First-principles data

strontium metatantalate [P4/mmm] was studied in DFT-r2SCAN, where its density equals 7.31 g/cc.
Within DFT-r2SCAN, PaNi₂B₂C [I4/mmm] is found to have a volume of 11 A^3/atom.
Within DFT-r2SCAN, KCd₂ [P6/mmm] is found to have a magnetic moment of 0.0 μB/atom.
PTeO₃F₃ [P2₁/c] was studied in DFT-r2SCAN, where its density equals 3.68 g/cc, its energy above the convex hull of competing phases equals -4 meV per atom and its atomisation energy per atom equals 4.25 eV/atom.